Calculated properties

Crystal, Space group, Case, Method, Remark, Result
TiO2 in the α-PbO2 structure with 2 Ti replaced by La and 1 oxygen vacancy in a cell of 8 formula units, -, "stress-free P1 structure, lowest-energy arrangement identified", HSE06 on r²SCAN+rVV10 geometries, not checked against measurements; the α-PbO2-type cell is probably only metastable; the α-PbO2-type cell is partly reconstructed; the α-PbO2-type cell's phonons weren't tested, computed band gap 4.5 eV
gaseous MoF⁻, -, "quintet, anion of: molybdenum monofluoride", PBE0-D3(BJ)//ωB97X-D3(BJ), a ground state's spin is unsure, electronic energy of the septet relative to the quintet -0.01 eV
"F/C49-TiSi2(021) (atomic adlayer, Si-terminated substrate, a < c < b)", -, 1.36 nm² surface supercell, optB88-vdW//rev-vdW-DF2, "not checked against measurements; the surface itself rearranges; at best metastable in rev-vdW-DF2; may be far too high, as forms that rebuild the surface were set aside", "mean formation energy per adsorbate (22.1 per nm², against F2(g)) -3.87 eV"
the reaction Al(C2H5)F* → Al(C2H5)* + F* on Al/Ir-terminated IrAl(110), -, -, rev-vdW-DF2, -, Al-F distance in the transition state (breaking bond) 2.53 Å; magnitude of the transition state's imaginary frequency (rigid slab) 137 cm-1; net Bader charge on the adsorbate in the transition state 0.34 e; zero-point correction to the forward barrier -0.02 eV
W, Im-3m, "P on W's site at the 1/2⟨111⟩ edge dislocation, Burgers vector 1/2⟨111⟩, line along ⟨112⟩, glide plane (110), one defect per 7.7 Å of line", PBEsol, -, distance from P to its nearest atom (at the core) 2.39 Å; Löwdin charge of P (at the core) -0.05 e; distance of its best site from the core's centre 1.0 Å; excess Voronoi volume of its best site in the clean core -2.8 %
Co(0001) with 4.8 F per nm² on its terrace, -, "etch step *CoF + *F → CoF2(g) (the Co is an adatom, and takes F from the terrace), 0.84 nm² cell", transition-state theory on RPBE//r²SCAN+rVV10, not checked against measurements; the products lie above the transition state, "log10 of the rate constant of crossing the barrier in s⁻¹ (from the start of the path, 25 °C) 9.2; log10 of the rate constant of crossing the barrier in s⁻¹ (from the start of the path, 250 °C) 10.9; log10 of the rate constant of crossing the barrier in s⁻¹ (from the start of the path, 600 °C) 11.9"
appearance of Br⁺ from gaseous WClBr under electron impact (co-products: WCl + 2 e⁻), -, -, B2GP-PLYP-D3(BJ)//ωB97X-D3(BJ), not checked against measurements; a ground state's spin is unsure, thermochemical threshold energy at 0 K 15.68 eV
WOI* → WI* + O* on the Si-terminated tetragonal WSi2(112) surface, -, -, rev-vdW-DF2, "the saddle has no imaginary mode on a rigid slab; the barrier may be too low, as DFT didn't follow the whole path", W-O distance in the transition state (breaking bond) 3.28 Å; net Bader charge on the adsorbate in the transition state -1.43 e; zero-point correction to the forward barrier -0.02 eV
the reaction RuH(PF2)(PF3)* → RuH(PF3)* + PF2* on Ru(0001), -, -, r²SCAN+rVV10//rev-vdW-DF2, "the same calculation in rev-vdW-DF2 missed its lab check; the barrier may be too low, as DFT didn't follow the whole path; an earlier saddle may be higher", activation barrier from the adsorbed reactant 0.73 eV
α-quartz SiO2(0001) with 9.7 Q2 silanols (OH groups) per nm², -, "etch step (*O)2Si(OH)2 + HF(g) + HF(g) → (*O)SiF(OH)2 + *OH + HF(g) (HF breaking the Si-O back bond, with a second HF as the proton's relay), surface unit cell of 1.44 nm²", ωB97M-V//r²SCAN+rVV10, r2SCAN+rVV10 missed its lab check on barriers; a higher saddle may lie on the way; a lower path may exist; the saddle covers only a later part of the step, activation barrier (from the adsorbed state) 1.62 eV; transition-state energy (relative to the separated reactants) 0.70 eV
the aqueous reaction H2O2 + SiH(GeH3)2(SiH3) → H2O + SiH(GeH3)(SiH3)(OGeH3), -, "undissociated molecules at 1 mol/L in pure water, no explicit solvent", LC-ωPBE-D3(BJ)/SMD//B3LYP-D4, checked against only a few measurements, Gibbs energy of reaction at 25 °C -400.0 kJ/mol
bimolecular gas-phase exchange Ni(CH2CHCH2)2 + BH3 → NiH(CH2CHCH2) + BH2CH2CHCH2, -, -, ωB97M-V//ωB97X-D3(BJ), not checked against measurements, reaction enthalpy at 298 K 112.9 kJ/mol; Gibbs energy of reaction at 100 °C and 1 bar 93.4 kJ/mol; Gibbs energy of reaction at 200 °C and 1 bar 88.2 kJ/mol; Gibbs energy of reaction at 300 °C and 1 bar 83.1 kJ/mol; Gibbs energy of reaction at 400 °C and 1 bar 78.0 kJ/mol
tetragonal ZrSiO4, #141, "interstitial H atom (H_i), charge -1, atom: Si with 1 H at 1.61 Å and 4 O at 1.66 to 1.71 Å, 1.6 Å from the defect", r²SCAN ΔSCF, such values missed their lab check; the frozen core may make Si's shifts 10 to 20% too large, core-level Si 2p binding-energy shift (relative to the perfect crystal) -0.59 eV; initial-state part of the Si 2p shift (relative to the perfect crystal) -0.31 eV; final-state (screening) part of the Si 2p shift (relative to the perfect crystal) -0.28 eV
gas-phase reaction AsH2(OEt) → AsH3 + MeCHO, -, -, CCSD(T)//PBE0-D3(BJ), not checked against measurements, activation enthalpy at 298 K (one step) 289.1 kJ/mol
nitrogen substituting for oxygen in amorphous indium zinc oxide with In:Zn = 1:2, -, "O site, original bond lengths 1.88 Å (Zn), 2.03 Å (In), 2.05 Å (In)", HSE06, "a learned potential made the glass; not checked against measurements, and a related check on crystals missed; one site in one model", transition level above valence band (+1/-1) 1.28 eV
the gas-phase ion-pair formation e⁻ + Al(vinyl)Cl2 → Al(vinyl)Cl⁺ + Cl⁻ + e⁻, -, -, ωB97M-V//ωB97X-D3(BJ), not checked against measurements, thermochemical threshold energy at 0 K 8.47 eV